First-principles data

DFT-r2SCAN run on Ti4PdZn3 (Pmma) finished: Fermi-level density of states = 0.65 per eV per atom
DFT-r2SCAN run on BaIr2Cu (R3m) finished: B_0 = 96 GPa
DFT-r2SCAN run on Mn2Ni5Ge (Pbam) finished: Fermi-level density of states = 0.37 per eV per atom
r2SCAN shifted to the HSE06 gap + spin-orbit coupling run on BeTe (F-43m) finished: α at 589 nm (direct transitions only) = 0.00 per μm, ideal solar cell efficiency for a 0.5 μm thick absorber with direct absorption only = 0.0 %
DFT-r2SCAN run on PdAu3In (Cmcm) finished: imaginary part of the dielectric constant due to interband transitions at 0.5 eV = 40, imaginary part of the dielectric constant due to interband transitions at 0.75 eV = 24, imaginary part of the dielectric constant due to interband transitions at 1 eV = 24, imaginary part of the dielectric constant due to interband transitions at 1.25 eV = 24, imaginary part of the dielectric constant due to interband transitions at 1.5 eV = 16, imaginary part of the dielectric constant due to interband transitions at 2 eV = 8.8
DFT-r2SCAN run on La2Au3Sb (Fmmm) finished: C44 = 32.6 GPa, C55 = 28.7 GPa, C66 = 24.3 GPa
DFT-HSE06 run on CsPbMgCl6 (P312) finished: calculated energy band gap = 0.76 eV
DFT-r2SCAN run on tantalum digermanide (TaGe2) (I4/mmm) finished: worst-axis resistivity scaling figure of merit ρ_0 × λ = 17.8 ×10⁻¹⁶ Ω m²
DFT-r2SCAN run on CaHfPt2As2 (P6_3/mmc) finished: N(E_F) with SOC = 0.41 per eV per atom
DFT-r2SCAN run on Ca3B6O11(OH)2 (P-1) finished: average Bader volume of Ca = 12.0 Å3, average Bader volume of H = 1.5 Å3, average Bader volume of B = 1.3 Å3, average Bader volume of O = 13.8 Å3
DFT-r2SCAN run on Sr4CdTl3 (I4/mmm) finished: electron occupation of the 4d subshell per cadmium atom = 10, occupied Cd 4d band center relative to the Fermi level = -8.99 eV, electron occupation of the 6s subshell per thallium atom = 1.7, occupied Tl 6s band center relative to the Fermi level = -6.47 eV, electron occupation of the 6p subshell per thallium atom = 2.9, occupied Tl 6p band center relative to the Fermi level = -1.10 eV
DFT-HSE06 run on Al2SeSCl2 (Cm) finished: calculated energy band gap = 4.53 eV
DFT-r2SCAN run on Ba2Ni4InSn (P-3m1) finished: shortest Ni–In bond length = 2.56 Å, shortest Ni–Sn bond length = 2.56 Å, shortest Ba–Ni bond length = 2.99 Å
r2SCAN+U run on Cs2Cu3ZrF12 (R-3m) finished: average QTAIM charge of Cs = 0.95 e, average QTAIM charge of Cu = 1.45 e, average QTAIM charge of Zr = 2.86 e, average QTAIM charge of F = -0.76 e
r2SCAN+U run on Li4CeCu3F12 (Im-3) finished: Ce magnetic moment = 0.96 Bohr magnetons, Cu magnetic moment = 0.55 Bohr magnetons
r2SCAN+rVV10 run on Gd2SbI2 (P-3m1) finished: mean atomic volume = 35.2 Å^3/atom